Calculated properties

With RPA@PBEsol, we obtain for Co3NiMn4 intermetallic in #229 (remark: doubtful: it includes the strain energy of another functional's geometry) an E_mix (ref. NiMn and CoMn, both Pm-3m) of -8.082 meV/atom.